DFT results

formula & space group & system & functional & result \\
\hline
Nb₂FeB₂ & P4/mbm & - & r²SCAN & computed VBM–CBM gap 0.00 eV \\
TlFeO₃ & Pnma & - & HSE06 & maximum local moment m_max 4.01 μ_B; magnetization 0.00 T; E(lowest non-FM order) − E(FM) -166 meV per magnetic atom \\
LaMo₆Se₄S₄ & P1 & - & r²SCAN & total magnetic moment per atom 0.00 μ_B/atom \\
KCaBiCl₆ & P3̄1c & - & HSEsol & total magnetic moment per atom 0.00 μ_B/atom \\
Mg₂CdTe₃ & Cc & - & r²SCAN+rVV10 & cell volume per atom 33.8 Å^3/atom \\
RbCd(NO₃)Cl₂ & P6₃/mmc & (112̄0) surface & r²SCAN+rVV10 & ionization potential (semilocal DFT) 7.50 eV; electron affinity Eea calculated with a semilocal XC functional 3.56 eV \\
Rb₄BiSb(IO₃)₁₀ & C2 & - & r²SCANh & computed VBM–CBM gap 4.00 eV \\
BaSr₃Ti₄O₁₂ & I4mm & scandium atom occupying a titanium lattice site (ScTi) & the study of a defect (r²SCAN, along one configuration coordinate) & full width at half height of the defect luminescence band at room temperature 0.59 eV; HR factor of the defect 14.1 \\